Computed values

When a neutral Fe-on-Ni antisite in L12 Fe3Ni [Pm-3m] (32-atom cell) is calculated with DFT-PBEsol (remark: doubtful), the electronic density of states near the Fermi level (within about 0.4 eV) is 1.445 states/eV per atom, the spin polarisation in the vicinity of the Fermi level is 13.75 %, the net spin magnetization integrated over the cell is 41.9 μ_B and the largest local magnetic moment (spin contribution) is 2.059 μ_B.